Calculated properties

Within r2SCAN meta-GGA, Li8Sr3Ca3Si4N12 (P2) is found to have a formation enthalpy of -1.1 eV atom⁻¹. ZrTiMoO7 (P21/c) was studied in r2SCAN+rVV10, where its formation enthalpy equals -2.9 eV atom⁻¹. Within r2SCAN meta-GGA, Y2AlGe (P21/m) is found to have a formation enthalpy of -0.8 eV atom⁻¹. NaW3C2N2 (P63/mmc) was studied in r2SCAN meta-GGA, where its formation enthalpy equals -0.4 eV atom⁻¹. CsLa3Eu2 (P-3m1) was studied in r2SCAN+rVV10, where its formation enthalpy equals 0.1 eV atom⁻¹. Within DFT-LDA, Ir3Sn7 (Im-3m) is found to have a formation enthalpy of -0.3 eV atom⁻¹. Hf4CN (R-3m) was studied in r2SCAN meta-GGA, where its formation enthalpy equals -1.0 eV atom⁻¹. NaNbTe2 (P-6m2) was studied in r2SCAN+rVV10, where its formation enthalpy equals -0.7 eV atom⁻¹. YNbRu2 (Fm-3m) was studied in r2SCAN meta-GGA, where its formation enthalpy equals -0.3 eV atom⁻¹. Ti6TaPd9 (P2/m) (no spin) was studied in r2SCAN meta-GGA, where its formation enthalpy equals -0.6 eV atom⁻¹. alpha-zinc silicate was studied in r2SCAN+rVV10, where its formation enthalpy equals -2.3 eV atom⁻¹. When it is measured, the formation enthalpy is -1636.7 kJ/mol (298 K). La4Ti3O12 (R-3) was studied in r2SCANh, where its formation enthalpy equals -3.7 eV atom⁻¹. Within r2SCAN+U, NaLi2VO4 (I-42m) is found to have a formation enthalpy of -2.4 eV atom⁻¹. Zr3C2Te (R-3m) was studied in r2SCAN meta-GGA, where its formation enthalpy equals -0.9 eV atom⁻¹. K11Zr26N39 (P-1) was studied in r2SCAN meta-GGA, where its formation enthalpy equals -1.5 eV atom⁻¹. AlPoI (Pnma) was studied in r2SCAN+rVV10, where its formation enthalpy equals -0.5 eV atom⁻¹.